BaNiSn3 in I4mm; r2SCAN meta-GGA; phonon-limited resistivity at 300 K along the most conductive direction (r2SCAN) 18.49 uOhm cm; resistivity anisotropy ρ_max/ρ_min (r2SCAN) 1.44; electrical resistivity due to phonon scattering at 77 K, calculated with Ziman's formula and the r2SCAN functional 4.00 uOhm cm; temperature coefficient of resistivity (TCR) due to electron-phonon scattering at 300 K, calculated with r2SCAN 0.348 % per K; r2SCAN Drude scattering time τ at 300 K 13.5 fs; ħω_p (r²SCAN) 4.19 eV
ZrBe5 in P6/mmm; r2SCAN meta-GGA; phonon-limited resistivity at 300 K along the most conductive direction (r2SCAN) 30.42 uOhm cm; resistivity anisotropy ρ_max/ρ_min (r2SCAN) 1.04; electrical resistivity due to phonon scattering at 77 K, calculated with Ziman's formula and the r2SCAN functional 3.32 uOhm cm; temperature coefficient of resistivity (TCR) due to electron-phonon scattering at 300 K, calculated with r2SCAN 0.44 % per K; electron mean free time in the Drude model at 300 K 12.2 fs; ħω_p (r²SCAN) 3.59 eV
CuBe2AlB2 in P-4m2; r2SCAN meta-GGA; phonon-limited resistivity at 300 K along the most conductive direction (r2SCAN) 7.17 uOhm cm; resistivity anisotropy ρ_max/ρ_min (r2SCAN) 1.4; electrical resistivity due to phonon scattering at 77 K, calculated with Ziman's formula and the r2SCAN functional 0.46 uOhm cm; relative temperature coefficient of the electron-phonon resistivity, d(ln ρ)/dT, at 300 K 0.494 % per K; r2SCAN Drude scattering time τ at 300 K 12.5 fs; ħω_p (r²SCAN) 7.02 eV
ZrGeAs in P4/nmm; r2SCAN meta-GGA; phonon-limited resistivity at 300 K along the most conductive direction (r2SCAN) 14.46 uOhm cm; resistivity anisotropy ρ_max/ρ_min (r2SCAN) 6.87; electrical resistivity due to phonon scattering at 77 K, calculated with Ziman's formula and the r2SCAN functional 2.88 uOhm cm; temperature coefficient of resistivity (TCR) due to electron-phonon scattering at 300 K, calculated with r2SCAN 0.366 % per K; r2SCAN Drude scattering time τ at 300 K 9.4 fs; ħω_p (r²SCAN) 5.07 eV
CaThGa4 in P6/mmm; r2SCAN meta-GGA; phonon-limited resistivity at 300 K along the most conductive direction (r2SCAN) 44.70 uOhm cm; resistivity anisotropy ρ_max/ρ_min (r2SCAN) 1.81; electrical resistivity due to phonon scattering at 77 K, calculated with Ziman's formula and the r2SCAN functional 11.01 uOhm cm; temperature coefficient of resistivity (TCR) due to electron-phonon scattering at 300 K, calculated with r2SCAN 0.345 % per K; r2SCAN Drude scattering time τ at 300 K 8.1 fs; ħω_p (r²SCAN) 3.40 eV
MgPt5Se in P4/mmm; r2SCAN meta-GGA; phonon-limited resistivity at 300 K along the most conductive direction (r2SCAN) 23.32 uOhm cm; resistivity anisotropy ρ_max/ρ_min (r2SCAN) 1.22; phonon contribution to the electrical resistivity at 77 K (Ziman formula) 4.96 uOhm cm; temperature coefficient of resistivity (TCR) due to electron-phonon scattering at 300 K, calculated with r2SCAN 0.347 % per K; r2SCAN Drude scattering time τ at 300 K 18.3 fs; ħω_p (r²SCAN) 3.29 eV
Li3Pd4Pb in I4/mmm; r2SCAN meta-GGA; phonon-limited resistivity at 300 K along the most conductive direction (r2SCAN) 6.45 uOhm cm
ThBN in Cmcm; r2SCAN meta-GGA; phonon-limited resistivity at 300 K along the most conductive direction (r2SCAN) 8.38 uOhm cm; resistivity anisotropy ρ_max/ρ_min (r2SCAN) 23.49; electrical resistivity due to phonon scattering at 77 K, calculated with Ziman's formula and the r2SCAN functional 1.32 uOhm cm; relative temperature coefficient of the electron-phonon resistivity, d(ln ρ)/dT, at 300 K 0.47 % per K; r2SCAN Drude scattering time τ at 300 K 13.3 fs; ħω_p (r²SCAN) 4.85 eV
CaYNiH5 in I4mm; r2SCAN meta-GGA; phonon-limited resistivity at 300 K along the most conductive direction (r2SCAN) 11.86 uOhm cm; resistivity anisotropy ρ_max/ρ_min (r2SCAN) 85.08; electrical resistivity due to phonon scattering at 77 K, calculated with Ziman's formula and the r2SCAN functional 1.25 uOhm cm; relative temperature coefficient of the electron-phonon resistivity, d(ln ρ)/dT, at 300 K 0.56 % per K; r2SCAN Drude scattering time τ at 300 K 27.9 fs; ħω_p (r²SCAN) 3.15 eV
CaHo3Ni4B16 in I4mm; r2SCAN meta-GGA; phonon-limited resistivity at 300 K along the most conductive direction (r2SCAN) 35.52 uOhm cm; resistivity anisotropy ρ_max/ρ_min (r2SCAN) 1.12; electrical resistivity due to phonon scattering at 77 K, calculated with Ziman's formula and the r2SCAN functional 2.65 uOhm cm; relative temperature coefficient of the electron-phonon resistivity, d(ln ρ)/dT, at 300 K 0.499 % per K; r2SCAN Drude scattering time τ at 300 K 28.0 fs; ħω_p (r²SCAN) 2.14 eV
Li5In2Al2 in P-3m1; r2SCAN meta-GGA; phonon-limited resistivity at 300 K along the most conductive direction (r2SCAN) 10.64 uOhm cm
TiV4B4P3 in P-6m2; r2SCAN meta-GGA; phonon-limited resistivity at 300 K along the most conductive direction (r2SCAN) 19.07 uOhm cm; resistivity anisotropy ρ_max/ρ_min (r2SCAN) 1.56; electrical resistivity due to phonon scattering at 77 K, calculated with Ziman's formula and the r2SCAN functional 1.09 uOhm cm; relative temperature coefficient of the electron-phonon resistivity, d(ln ρ)/dT, at 300 K 0.461 % per K; r2SCAN Drude scattering time τ at 300 K 24.7 fs; ħω_p (r²SCAN) 3.03 eV
ScCoAl4Si in P4/mmm; r2SCAN meta-GGA; phonon-limited resistivity at 300 K along the most conductive direction (r2SCAN) 8.91 uOhm cm; resistivity anisotropy ρ_max/ρ_min (r2SCAN) 4.39; electrical resistivity due to phonon scattering at 77 K, calculated with Ziman's formula and the r2SCAN functional 1.24 uOhm cm; temperature coefficient of resistivity (TCR) due to electron-phonon scattering at 300 K, calculated with r2SCAN 0.39 % per K; r2SCAN Drude scattering time τ at 300 K 17.9 fs; ħω_p (r²SCAN) 4.77 eV
LuZnSi in P-6m2; r2SCAN meta-GGA; phonon-limited resistivity at 300 K along the most conductive direction (r2SCAN) 17.01 uOhm cm; resistivity anisotropy ρ_max/ρ_min (r2SCAN) 1.94; electrical resistivity due to phonon scattering at 77 K, calculated with Ziman's formula and the r2SCAN functional 3.56 uOhm cm; temperature coefficient of resistivity (TCR) due to electron-phonon scattering at 300 K, calculated with r2SCAN 0.36 % per K; r2SCAN Drude scattering time τ at 300 K 10.0 fs; ħω_p (r²SCAN) 4.92 eV
Sc2TcCu in Fm-3m; r2SCAN meta-GGA; phonon-limited resistivity at 300 K along the most conductive direction (r2SCAN) 11.45 uOhm cm; resistivity anisotropy ρ_max/ρ_min (r2SCAN) 1; electrical resistivity due to phonon scattering at 77 K, calculated with Ziman's formula and the r2SCAN functional 1.56 uOhm cm; temperature coefficient of resistivity (TCR) due to electron-phonon scattering at 300 K, calculated with r2SCAN 0.371 % per K; r2SCAN Drude scattering time τ at 300 K 21.9 fs; ħω_p (r²SCAN) 4.42 eV
Zr2SiSb3 in P-4m2; r2SCAN meta-GGA; phonon-limited resistivity at 300 K along the most conductive direction (r2SCAN) 21.56 uOhm cm; resistivity anisotropy ρ_max/ρ_min (r2SCAN) 5.81; electrical resistivity due to phonon scattering at 77 K, calculated with Ziman's formula and the r2SCAN functional 4.68 uOhm cm; temperature coefficient of resistivity (TCR) due to electron-phonon scattering at 300 K, calculated with r2SCAN 0.36 % per K; electron mean free time in the Drude model at 300 K 14.3 fs; ħω_p (r²SCAN) 3.38 eV
Y3SnC in Pm-3m; r2SCAN meta-GGA; phonon-limited resistivity at 300 K along the most conductive direction (r2SCAN) 33.56 uOhm cm; resistivity anisotropy ρ_max/ρ_min (r2SCAN) 1; electrical resistivity due to phonon scattering at 77 K, calculated with Ziman's formula and the r2SCAN functional 5.08 uOhm cm; temperature coefficient of resistivity (TCR) due to electron-phonon scattering at 300 K, calculated with r2SCAN 0.38 % per K; r2SCAN Drude scattering time τ at 300 K 14.8 fs; ħω_p (r²SCAN) 3.14 eV
Sc2InH2 in I4/mmm; r2SCAN meta-GGA; phonon-limited resistivity at 300 K along the most conductive direction (r2SCAN) 16.38 uOhm cm; resistivity anisotropy ρ_max/ρ_min (r2SCAN) 2.52; electrical resistivity due to phonon scattering at 77 K, calculated with Ziman's formula and the r2SCAN functional 3.39 uOhm cm; temperature coefficient of resistivity (TCR) due to electron-phonon scattering at 300 K, calculated with r2SCAN 0.379 % per K; electron mean free time in the Drude model at 300 K 17.1 fs; ħω_p (r²SCAN) 3.74 eV
Ti2AlC MAX phase; r2SCAN meta-GGA; phonon-limited resistivity at 300 K along the most conductive direction (r2SCAN) 8.45 uOhm cm; resistivity anisotropy ρ_max/ρ_min (r2SCAN) 3.92; electrical resistivity due to phonon scattering at 77 K, calculated with Ziman's formula and the r2SCAN functional 0.66 uOhm cm; temperature coefficient of resistivity (TCR) due to electron-phonon scattering at 300 K, calculated with r2SCAN 0.45 % per K; r2SCAN Drude scattering time τ at 300 K 27.8 fs; ħω_p (r²SCAN) 3.95 eV
LiNi2Si in Fm-3m; r2SCAN meta-GGA; phonon-limited resistivity at 300 K along the most conductive direction (r2SCAN) 6.36 uOhm cm; resistivity anisotropy ρ_max/ρ_min (r2SCAN) 1; electrical resistivity due to phonon scattering at 77 K, calculated with Ziman's formula and the r2SCAN functional 0.81 uOhm cm; temperature coefficient of resistivity (TCR) due to electron-phonon scattering at 300 K, calculated with r2SCAN 0.385 % per K; r2SCAN Drude scattering time τ at 300 K 15.8 fs; ħω_p (r²SCAN) 6.98 eV
rock-salt LuBi in Fm-3m; r2SCAN meta-GGA; phonon-limited resistivity at 300 K along the most conductive direction (r2SCAN) 25.50 uOhm cm; resistivity anisotropy ρ_max/ρ_min (r2SCAN) 1; electrical resistivity due to phonon scattering at 77 K, calculated with Ziman's formula and the r2SCAN functional 5.02 uOhm cm; temperature coefficient of resistivity (TCR) due to electron-phonon scattering at 300 K, calculated with r2SCAN 0.347 % per K; r2SCAN Drude scattering time τ at 300 K 39.6 fs; ħω_p (r²SCAN) 2.20 eV
Zr3Be3Si2B in P-62m; r2SCAN meta-GGA; phonon-limited resistivity at 300 K along the most conductive direction (r2SCAN) 11.32 uOhm cm; resistivity anisotropy ρ_max/ρ_min (r2SCAN) 1.69; electrical resistivity due to phonon scattering at 77 K, calculated with Ziman's formula and the r2SCAN functional 1.12 uOhm cm; relative temperature coefficient of the electron-phonon resistivity, d(ln ρ)/dT, at 300 K 0.435 % per K; r2SCAN Drude scattering time τ at 300 K 21.8 fs; ħω_p (r²SCAN) 4.14 eV
Pd2Ga3 in P-3m1; r2SCAN meta-GGA; phonon-limited resistivity at 300 K along the most conductive direction (r2SCAN) 15.58 uOhm cm; resistivity anisotropy ρ_max/ρ_min (r2SCAN) 1.69; electrical resistivity due to phonon scattering at 77 K, calculated with Ziman's formula and the r2SCAN functional 3.43 uOhm cm; temperature coefficient of resistivity (TCR) due to electron-phonon scattering at 300 K, calculated with r2SCAN 0.35 % per K; r2SCAN Drude scattering time τ at 300 K 8.9 fs; ħω_p (r²SCAN) 5.52 eV
Li3Pt3BeB in P-6; r2SCAN meta-GGA; phonon-limited resistivity at 300 K along the most conductive direction (r2SCAN) 20.26 uOhm cm; resistivity anisotropy ρ_max/ρ_min (r2SCAN) 1.07; electrical resistivity due to phonon scattering at 77 K, calculated with Ziman's formula and the r2SCAN functional 3.29 uOhm cm; relative temperature coefficient of the electron-phonon resistivity, d(ln ρ)/dT, at 300 K 0.393 % per K; r2SCAN Drude scattering time τ at 300 K 10.5 fs; ħω_p (r²SCAN) 4.69 eV